First-principles data

1. amorphous SiO₂ with a methylated surface, used as a model of SiOCH, having 2.8 Si-CH₃ and 1.4 OH per square nanometer, tris(acetylacetonato)iridium adsorbed on a full inhibitor layer of (dimethylamino)trimethylsilane (bound by SiMe3(NMe2) + H* → SiC3H9* + C2H7N; 0.7 per nm²), in-plane cell area 1.45 nm²: rev-vdW-DF2//r2SCAN+rVV10 (remark: not checked against measurements; crowded by its periodic images; one patch of a glass that a learned potential made; the slab may have a lower form) adsorption energy for molecular (undissociated) adsorption, negative if favourable -0.89 eV